| formula | space group | functional | lowest zone-center optical phonon frequency [1/cm] | highest Γ-point phonon frequency including LO–TO splitting [1/cm] | mean infrared-active phonon frequency [1/cm] |
|---|---|---|---|---|---|
| SbI3 (antimony triiodide) | Cc, #9 | r2SCAN+rVV10 | 26 | 174 | 61 |